Simulation summary

Pd3As2S8 in P-3m1 | r2SCAN+rVV10 and r2SCAN | electron polaron coupling constant α 0.288 | electron polaron binding energy 8.4 meV | m*_pol (electron) 0.50 mₑ | Fröhlich electron-phonon coupling parameter for holes 0.491 | E_bind of the hole polaron 14 meV | m* (hole polaron) 1.7 mₑ